DFT results

| Crystal | System | Theory | Shortest bond of Nb (at its best place at the wall) [Å] | Bader charge of Nb (at its best place at the wall) [e] | Shortest bond of Nb (in its preferred domain) [Å] | Bader charge of Nb (in its preferred domain) [e] |
|---|---|---|---|---|---|---|
| Nb in place of Hf at the 180° domain wall on (100) in polar orthorhombic (Pca21) HfO2 | with the tetragonal pattern reversed and the polar layers in register, charge +1, defect at (0, 0, 0) of the non-polar parent's cell, one defect per 51 Å² of wall | r2SCAN+rVV10 | 1.88 | 2.88 | 1.90 | 2.89 |